Simulation summary

r2SCAN+rVV10 predicts that the band of the rock of CH3 bonded to C (mixed with the antisymmetric N-C stretch of CH bonded to two C and N; the highest in wavenumber of 5 such; 2 modes per cell) at the reacting site after the step SiH3(NiPr2) → SiH3* + NiPr2* on clean (0001) surface of ruthenium (1.0 nm² cell) (remark: such values missed their lab check in r2SCAN+rVV10; the product may have lower forms) has an intensity-weighted harmonic frequency ΣI_iω_i/ΣI_i of 1172 cm-1.

HSE06-D3(BJ) on r2SCAN+rVV10 geometries gives a ZrSe2-supported SnSSe layer (Se-Sn-S upward) in AbC CaB registry (sites lettered from the bottom, anions in capitals, strained to a common lattice) (remark: not checked against measurements; sensitive to the layer spacing, which this method didn't relax) a stacking energy relative to AbC AbC of 133.98 meV per unit cell.

RPBE-D3//r2SCAN+rVV10 gives trisilylamine adsorbed on hydroxylated monoclinic HfO2(-111), with 2.3 terminal OH, 2.3 bridging OH and 2.3 H2O per nm² (coverage 0.76 per nm², intact) (remark: not checked against measurements) an E_slab+ads − E_slab − E_ads,free of -0.32 eV.

B3LYP-D4/C-PCM predicts that the first transition state in the aqueous cleavage of the Ge-O bond of Ge(OH)3-OSiH3 (a cluster model of SiGe's oxide) by OH⁻ (6 further explicit waters, etchant at 1 mol/L, associative path; at this point: Ge-O forms) has a Ge-O bond distance (bond to the leaving group) of 1.810 Å, a magnitude of the imaginary wavenumber of 90 cm-1, an internuclear distance of the nascent Ge–O bond of 2.399 Å and a forming bond–leaving group bond angle of 175 °.

PBEsol ΔSCF on r2SCAN+rVV10 geometries predicts that an O atom (in C12H10Co2O6; bonded to C, and to Zr of the surface; O-C 1.15 Å, O-surface Zr 2.55 Å) of reacted dicobalt hexacarbonyl tert-butylacetylene (rearranged) on bare m-ZrO2(-111) surface (coverage 0.75 per nm²) (remark: not checked against measurements; other products may be lower; less sure, as electrons probably drifted into a level that the hole pulls down) has a core-level O 1s binding-energy shift (relative to O bonded to C in gaseous CCTBA) of -0.21 eV.

r2SCAN predicts that Zr migration by the vacancy mechanism in Mo2C [Pbcn] (on Mo's site, paired with a vacancy of Mo, axes a < c < b) has a net Bader charge of the Zr atom in the transition state of 1.60 e, a μ(Zr) at the transition state of 0 μB, a defect relaxation volume in the saddle-point configuration of 2.3 Å3 and a shortest Zr–C separation in the transition-state geometry of 2.20 Å.

r2SCAN predicts that an O atom (neighbours Ga at 1.91 Å (which has 3 O), In at 2.10 Å (5 O), In at 2.14 Å (6 O); 2.6 Å from the defect) at an O vacancy with one H 2.2 Å away (charge 0; as H on metal; the missing O was bonded to 3 Ga; the metals nearest to the vacant site are Ga at 1.6 Å, Ga at 1.7 Å, Ga at 2.4 Å, Ga at 3.7 Å and Ga at 3.7 Å) in amorphous phase of In-Ga-Zn-O with 1:4:1 cation stoichiometry (remark: a learned potential made the glass; this form is never the stable one in HSE06) has an integrated s spin density within the atom's PAW sphere of 0.000 electrons and a p-orbital spin population in the atom's PAW sphere of 0.018 electrons.

rev-vdW-DF2 gives NH3 on Me-amd-precovered Ir(111) (2.5 Me-amd/nm²) (1.61 nm² cell, Me-amd: N,N'-dimethylacetamidinate) (remark: this method missed its lab check on clean surfaces) a chemisorption or physisorption energy (negative if bound) of -0.82 eV.

HSE06 on r2SCAN geometries gives an In atom (bonded to 5 O; to 6 O without the defect; 3.65 Å from the defect) at interstitial H (charge -1; as H on metal; nearest metals Ga at 1.7 Å, Ga at 1.9 Å, Ga at 2.8 Å, Ga at 2.9 Å and In at 3.3 Å) in amorphous phase of In-Ga-Zn-O with 3:2:1 cation stoichiometry (remark: such values missed their lab check, which had only other elements; a learned potential made the glass; usually not the lowest form at this charge) a C_Q (e²qQ/h) of ¹¹⁵In of 216 MHz.

RPBE//rev-vdW-DF2 predicts that the reaction ZrBr4* → ZrBr3* + Br* on Al-terminated D023-ZrAl3(110) has an energy barrier for the surface reaction from the adsorbed initial state of 0.62 eV and an ETS relative to the gas-phase reactant of -0.53 eV.

r2SCAN on HSE06 geometries predicts that Bi on a lattice site complexed with interstitial Si in diamond cubic Si (charge 0, spin 1/2, about Cs symmetry, nucleus: Si with 3 Si at 2.29 to 2.34 Å and 1 Bi at 2.53 Å, part of the defect, 2.53 Å from the atom with the most spin) has a net unpaired spin inside the atomic Voronoi polyhedron of 0.004 electrons.

DD-r2SCAN predicts that Ti-site Re in rutile (TiO2) (net spin 2 μB at charge +1 and 3 μB at charge 0, in a metastable form at charge +1) (remark: the carrier changes its orbital on the way; depends on the cell's size; from an extrapolated curve; such barriers missed their lab check, and real ones can be far lower) has a classical electron trapping barrier from configuration-coordinate potential energy curves, defect charge +1 before capture of 0.06 eV.

optB86b-vdW on r2SCAN geometries predicts that C-site Sb in hexagonal Ti2AlC [P63/mmc] (remark: not checked against measurements) has a heat of solution of antimony (references: bulk Sb, diamond-phase carbon) of 6.36 eV.

PW6B95-D3(BJ)//ωB97X-D3(BJ) gives the gas-phase protolysis TaI5 + (CH3)2NNH2 → Ta(CH3N(CH3)NH)I4 + HI (remark: the same calculation in ωB97M-V missed its lab check on activation energies) a singlet TS enthalpy at 298 K with respect to the isolated reactants (step 1 of 2) of -7.4 kJ mol⁻¹.

r2SCAN+rVV10 predicts that the band of the O-H stretch of hydrogen-bonded OH bonded to Ga and In (the lower in wavenumber of 2 such; one mode per cell) at the reacting site before the step O-H* + O-WF5* → (O)2WF4* + HF (earlier: WF6 binds at O-H and loses F as HF) on amorphous InGaZnO4 surface with 6.9 OH groups per nm² (1.2 nm² cell) (remark: not checked against measurements; one small patch, and a learned potential made the glass) has an IR band intensity per simulation cell (electric field along the surface normal) of 15 km/mol.

r2SCAN predicts that a Ga atom (bonded to 4 O; 2.85 Å from the defect) at an O vacancy holding one H (charge +1; as H on metal; the missing O was bonded to 2 Ga and 1 Zn; nearest metals Ga at 1.8 Å, Zn at 2.1 Å, Ga at 2.8 Å, Zn at 2.9 Å and Ga at 3.2 Å) in a-Ga-Zn-O (cation ratio Ga:Zn = 1:1) (remark: not checked against measurements; a learned potential made the glass; without the cell's charged background, about 0.2 eV higher per unit of positive charge; with the core hole its sign may differ) has an initial-state Ga 1s core-level shift (CLS) from the mean Ga binding energy in the defect-free film of 0.33 eV and a Ga 1s binding energy shift without final-state effects, relative to the same atom in the absence of the defect of 0.18 eV.

r2SCAN on HSE06 geometries gives B-site Mg complexed with B-site Mg in h-BN (at the measured lattice, charge -1, spin 1/2, about C1 symmetry, nucleus: N with 2 B at 1.40 to 1.41 Å and 1 Mg at 1.97 Å, 2.66 Å from the atom with the most spin) (remark: this charge is never the stable one) a ¹⁴N nuclear quadrupole coupling constant of -2.33 MHz and a net unpaired spin inside the atomic Voronoi polyhedron of 0.084 electrons.

r2SCAN gives Ga_Hf defect near the interface between amorphous HfO2 and the amorphous In3GaZn2O8 beneath it (1.2 Å into the amorphous HfO2 from interface 2, at a site bonded to 6 O) (remark: one site in one model; shallow levels aren't counted) an equilibrium charge state for EF = E_VBM of a-In3GaZn2O8 of 1 e and a q at EF = E_CBM of amorphous In3GaZn2O8 of -1 e.

HSE06 predicts that Ag on Zr's site in Pb2ZrTiO6 [R3m] (with the pure elements as reservoirs) (remark: a hybrid suits this metal reservoir poorly; not checked against measurements) has a defect formation enthalpy with the Fermi energy at midgap of 9.39 eV, an energetically most favorable charge state, Fermi level halfway between VBM and CBM of -3 e, a formation energy in the +3 charge state with the Fermi level at the valence band maximum of 10.84 eV, a formation energy in the -1 charge state with the Fermi level at the valence band maximum of 13.54 eV, a formation energy in the -2 charge state with the Fermi level at the valence band maximum of 14.26 eV and a formation energy in the -3 charge state with the Fermi level at the valence band maximum of 15.27 eV.

r2SCAN-D4//ωB97X-D3(BJ) predicts that the gas-phase insertion Pt(CH3)3Cp + SiF2 → Pt(SiF2CH3)(CH3)2Cp (remark: the same calculation in ωB97M-V missed its lab check on activation energies; spin-contaminated) has an activation enthalpy ΔH‡ at 298 K for the singlet pathway from isolated reactants of 27.9 kJ mol⁻¹.

r2SCAN+rVV10 predicts that the band of the symmetric stretch of H bonded to B and Ge (one mode per cell) at the reacting site after the step B2H6(g) → BH3* + BH3(g) (at two bonded surface atoms (bare Ge and bare Ge)) on Ge(110) with adsorbed H covering the rest of the surface (1.4 nm² cell) (remark: the product may have lower forms) has a harmonic normal-mode frequency of 1579 cm-1 and a harmonic wavenumber ν̃ of the deuterated analogue (D instead of H) of 1143 cm-1.

HSE06 ΔSCF gives an O atom (bonded to 2 Si at 1.59 to 1.60 Å with an angle of 133°; 3.0 Å from the defect's centre; 1.8 Å into the amorphous SiO2 from the interface at the C face (000-1) of 4H-SiC) at a C dangling bond (backed by three Si) with added F (charge 0; 0.2 Å into the 4H-SiC from the interface at the C face (000-1) of 4H-SiC) in a stack of SiO2 on polar 4H-SiC surfaces (remark: atoms' shifts narrowly missed their lab check; one small model of the interface) an O 1s CLS vs. mean BE inside defect-free a-SiO2 of -0.71 eV.

r2SCAN-D4//ωB97X-D3(BJ) gives the reactant complex of the gas-phase abstraction In(CH3)3 + Br → In(CH2)(CH3)2 + HBr (doublet) (remark: not checked against measurements) a ΔH_298 with respect to the isolated reactants of -158.7 kJ mol⁻¹.

LAK on r2SCAN geometries gives an O atom (bonded to 1 In and 2 Ga; to 2 In and 2 Ga without the defect; 3.69 Å from the defect) at interstitial H (charge -1; as H on metal; nearest metals In at 1.8 Å, In at 2.2 Å, Ga at 2.7 Å, Zn at 2.8 Å and Ga at 2.9 Å) in amorphous phase of In-Ga-Zn-O with 2:1:2 cation stoichiometry (remark: such values missed their lab check; a learned potential made the glass; usually not the lowest form at this charge) a C_Q(¹⁷O) of 5.06 MHz.